DFT results

HSE06-D3(BJ)//r2SCAN+rVV10 run on α-AlF3(11-20), ligand transfer F* + HI → I* + HF, which hands I to a top Al atom (originally bonded to 5 F), 1.39 nm^2 surface supercell (remark: r2SCAN+rVV10 missed its lab check on barriers; a more strongly bound state lies off this path) finished: overall activation barrier including product desorption (maximum energy increase from any state to a subsequent one) = 0.91 eV
r2SCAN+rVV10 on rescaled rev-vdW-DF2 geometries run on inward diffusion of N at the Si/Ti-terminated C54-TiSi2(131) surface, axes a < b < c, the most weakly bound atom of an adsorbed layer of 9.5 N atoms/nm² (7 per cell), with the others left on the surface, from its most stable site on the surface to that up to 2.15 Å deep (remark: not checked against measurements; the layer reconstructs the surface, and other reconstructions may be lower; a lower route may have been missed) finished: overall activation energy (no ZPE) = 1.87 eV
RPBE on rescaled rev-vdW-DF2 geometries run on B migration toward the Si-terminated (011) face of PtSi from below, axes b < a < c, 1.3 B atoms/nm², from its most stable site up to 2.37 Å deep to that on the surface (remark: not checked against measurements; a host atom moved far off its site; a lower route may have been missed; the saddle leads to a state with a displaced host atom) finished: overall activation energy (no ZPE) = 0.70 eV
BEEF-vdW on rescaled rev-vdW-DF2 geometries run on inward S diffusion at stepped Mo(321), θ = 1.8 S atoms nm⁻², penetration from the preferred surface site to the preferred site 2.15–4.3 Å deep (remark: not checked against measurements; the saddle leads to a state with a displaced host atom) finished: overall activation energy (no ZPE) = 6.72 eV
r2SCAN+rVV10 run on fluorinated wurtzite ZnO(10-10), with 11.9 F per nm², ligand transfer F* + ZrCl4 → Cl* + ZrFCl3, which hands Cl to a top Zn atom (originally bonded to 4 F and 1 O), 1.34 nm² cell (remark: this method missed its lab check on barriers; a higher saddle may lie on the way; a more strongly bound state lies off this path; the surface is metastable, as it has a lower form) finished: overall activation barrier including product desorption (maximum energy increase from any state to a subsequent one) = 1.71 eV
RPBE//r2SCAN+rVV10 run on TiN(111) with a full monolayer of NH in the next-layer N positions, reaction N-H* + ZrCp(NMe2)3 → N-Zr(C5H5)(NMe2)2* + HNMe2 (first ligand exchange), periodic surface cell, 0.93 nm² (remark: r2SCAN+rVV10 missed its lab check on barriers; a lower path may exist; crowded by its periodic images; includes a rearrangement after desorption) finished: effective energy barrier including the desorption step (largest climb from any state to any later state) = 3.41 eV
BEEF-vdW on rescaled rev-vdW-DF2 geometries run on inward N diffusion at stepped Ru(10-15), θ_N = 4.9 nm⁻² (5 atoms/cell), least-bound adatom, IS: lowest on-surface minimum, FS: lowest subsurface minimum at depth ≤ 2.15 Å, rest of the adlayer still adsorbed (remark: not checked against measurements; a lower route may have been missed) finished: overall activation energy (no ZPE) = 1.63 eV
r2SCAN+rVV10 on rescaled rev-vdW-DF2 geometries run on O migration toward the Sc-terminated (010) face of ScSi from below, c < a < b setting, O overlayer of 10.3 nm⁻² (6/cell), least-bound adatom moving from its lowest-energy site at 2.15–4.3 Å depth to its lowest-energy site at ≤ 2.15 Å, the rest remaining on the surface (remark: not checked against measurements; a whole plane shifted sideways, so it may depend on the slab's size; the saddle leads to a state with a displaced host atom) finished: overall activation energy (no ZPE) = 0.92 eV
HSE06-D3(BJ)//r2SCAN+rVV10 run on Ge(110):H (1 H per top Ge), etch step (*Ge)(*GeH)2Ge• + Br2(g) → (*Ge)(*GeH)2GeBr + Br(g) (the dangling bond taking Br from Br2), supercell cross-section 1.36 nm² (remark: this method missed its lab check on barriers; its electronic state is in doubt; no saddle was found; semilocal DFT tends to lower or remove radicals' barriers; the barrier from the intact adsorbed state is unknown) finished: overall Ea (max. rise from any state to a later one, incl. desorption) = 0.44 eV
BEEF-vdW on rescaled rev-vdW-DF2 geometries run on N migration toward the Al-terminated (100) face of RuAl from below, initial state: most stable site 2.15–4.3 Å deep, final state: most stable subsurface site down to 2.15 Å, moving atom: the most weakly adsorbed of 4 N per cell (5.6 nm⁻²), others remain adsorbed (remark: not checked against measurements) finished: overall activation energy (no ZPE) = 1.72 eV
RPBE//r2SCAN+rVV10 run on α-cristobalite SiO2(101) with a surface chlorine density of 4.9 nm⁻², etch step (*O)3SiCl + HF(g) + NH3(g) → (*O)2SiClF + *OH + NH3(g) (HF breaking the Si-O back bond, with NH3 as the proton's relay), supercell cross-section 1.63 nm² (remark: r2SCAN+rVV10 missed its lab check on barriers; a better way to the gas may need less) finished: overall Ea (max. rise from any state to a later one, incl. desorption) = 1.03 eV
r2SCAN+rVV10 run on fluorinated α-Al2O3(0001), with 15.3 F per nm², ligand transfer F* + AlCl2(CH3) → Cl* + AlFCl(CH3), which hands Cl to a top Al atom (originally bonded to 3 O and 3 F), 1.37 nm² cell (remark: this method missed its lab check on barriers; a surface atom is also pulled from its site; the product has a lower form) finished: overall activation barrier including product desorption (maximum energy increase from any state to a subsequent one) = 3.02 eV
RPBE on rescaled rev-vdW-DF2 geometries run on inward N diffusion at Pt(111), θ_N = 10.6 nm⁻² (5 atoms/cell), least-bound adatom, IS: lowest on-surface minimum, FS: lowest subsurface minimum at depth ≤ 2.15 Å, rest of the adlayer still adsorbed (remark: not checked against measurements; metastable, as a structure with two adatoms bonded lies lower) finished: overall activation energy (no ZPE) = 1.45 eV
rev-vdW-DF2//r2SCAN+rVV10 run on hydroxylated monoclinic HfO2(-111) with 2.3 terminal and 2.3 bridging OH/nm², reaction (O)2Hf(NEtMe)2* + H2O → (O)2Hf(NEtMe)(OH)* + HNEtMe (co-reactant's ligand exchange; following O-H* + Hf(NEtMe)4 → O-Hf(NEtMe)3* + HNEtMe and then O-H* + O-Hf(NEtMe)3* → (O)2Hf(NEtMe)2* + HNEtMe; the grafted Hf is bonded to three O of the surface), periodic surface cell, 1.31 nm² (remark: r2SCAN+rVV10 missed its lab check on barriers; the path ends above the lowest product, and the step's own rise may be far lower) finished: effective energy barrier including the desorption step (largest climb from any state to any later state) = 1.18 eV
r2SCAN+rVV10 run on Re(0001) with its terrace covered by 3.8 Cl per nm², etch step *ReCl2 + *Cl → ReCl3(g) (the Re is an adatom, and takes Cl from the terrace), 1.05 nm^2 surface supercell (remark: not checked against measurements; a lower path may exist; the open-shell product is less sure; the products lie above the transition state; the saddle covers only part of the step; the saddle may be that of another motion) finished: overall activation barrier including product desorption (maximum energy increase from any state to a subsequent one) = 6.26 eV
BEEF-vdW on rescaled rev-vdW-DF2 geometries run on subsurface F migration toward the Si-terminated (112) surface of tetragonal-phase MoSi2, F adlayer at 4.8 at./nm² (4 at./cell), only the most weakly held atom starting below the surface, from its energetically preferred site within a depth of 2.15 Å to its preferred surface site (remark: not checked against measurements; a host atom moved far off its site; the highest saddle may be that of a move along the surface; the saddle leads to a state with a displaced host atom) finished: overall activation energy (no ZPE) = 1.03 eV